Computed values

Formula; Symmetry; Functional; c13 [GPa]; c33 [GPa]; c44 [GPa]; Voigt-Reuss-Hill Poisson ratio ν_VRH; Isotropic aggregate VP [km s⁻¹]; Polycrystalline transverse sound velocity [km s⁻¹]
MoPb3O6; R-3, #148; HSE12s; 58.61; 104.2; 12.80; 0.421; 3.216; 1.188